Computed values

Within r2SCAN+rVV10, Ag2ScSbO5 (P3) is found to have an E_form of -1.75 eV atom⁻¹.

Within r2SCAN+U, RuFe₇O₁₂ (P1, #1) is found to have a K_0 of 217 GPa.

Be₂ZnN₂ (R3m, #160) was studied in r²SCAN, where its E_form equals -0.77 eV atom⁻¹.

Within r2SCAN+rVV10, Pb₂FeSb (I4/mmm, #139) is found to have a volume of 25.5 Å³ per atom.